At the r²SCAN level, FeSi-type PtAl shows an average energy of the filled Pt d states of -3.98 eV.